Simulation summary

(001) La3In2Ga2 surface (C2/m, #12), thickness t = 7.8 Å
functional: PBEsol
average DOS within approximately ±0.2 eV of the Fermi level: 1.108 states/eV per atom

TaMo2 (P4/mmm), (110) surface, 9.0 Å film
functional: HSE06
remark: doubtful
average DOS within approximately ±0.2 eV of the Fermi level: 0.559 states/eV per atom

(100) BaEu2NiO5 surface (Immm, #71), thickness t = 3.8 Å
functional: r2SCAN
remark: doubtful: the cell isn't fully relaxed
average DOS within approximately ±0.2 eV of the Fermi level: 0.586 states/eV per atom
spin polarization near the Fermi level: 100 %
largest local magnetic moment (spin contribution): 6.224 Bohr magnetons

(100) IrPt4Pd3 surface (I4/mmm, #139), thickness t = 7.8 Å
functional: HSE06
average DOS within approximately ±0.2 eV of the Fermi level: 1.088 states/eV per atom

(110) Ir3Co4Pt surface (P4mm, #99), thickness t = 7.5 Å
functional: r2SCAN
average DOS within approximately ±0.2 eV of the Fermi level: 0.971 states/eV per atom
spin polarization near the Fermi level: -37.03 %
largest local magnetic moment (spin contribution): 2.187 Bohr magnetons

Ca4La (R-3m), (11-20) surface, 3.8 Å film
functional: HSE06
average DOS within approximately ±0.2 eV of the Fermi level: 1.300 states/eV per atom

(100) Pd2Au3Sn2 surface (C2/m, #12), thickness t = 9.2 Å
functional: r2SCAN+SOC
remark: doubtful
average DOS within approximately ±0.2 eV of the Fermi level: 0.274 states/eV per atom

BaIr2GaSn (P4/nmm), (100) surface, 8.9 Å film
functional: WC
average DOS within approximately ±0.2 eV of the Fermi level: 0.525 states/eV per atom

MgYAl, film with its surfaces parallel to the (10-10) planes, thickness of about 9 Å, with substitution of the outermost Y by Sc
functional: r2SCAN
average DOS within approximately ±0.2 eV of the Fermi level: 1.030 states/eV per atom

LaAu6 (C2/c), (001) surface, 8.9 Å film
functional: HSE06
average DOS within approximately ±0.2 eV of the Fermi level: 0.224 states/eV per atom

ordered Hf0.5Zr0.5TaSe4 (C2/m, #12), two-dimensional structure, 1-layer-thick film
functional: optB88-vdW
average DOS within approximately ±0.2 eV of the Fermi level: 0.383 states/eV per atom

(100) Mg4PtCu surface (I422, #97), thickness t = 12.8 Å
functional: v2-sregTM
remark: doubtful
average DOS within approximately ±0.2 eV of the Fermi level: 0.353 states/eV per atom

PdTeI2 (P21/m)
functional: optB88-vdW
remark: doubtful: this method may have relaxed the cell to another structure than the given one
average DOS within approximately ±0.2 eV of the Fermi level: 0.108 states/eV per atom

NbV5W4 (P4/mmm), (110) surface, 8.6 Å film
functional: HISS
average DOS within approximately ±0.2 eV of the Fermi level: 0.610 states/eV per atom

(11-20) HfZr2NbN4 surface (R-3m, #166), thickness t = 6.4 Å
functional: optB88-vdW
average DOS within approximately ±0.2 eV of the Fermi level: 0.537 states/eV per atom

(110) Pd4Ag surface (Immm, #71), thickness t = 9.0 Å
functional: r2SCAN
average DOS within approximately ±0.2 eV of the Fermi level: 1.637 states/eV per atom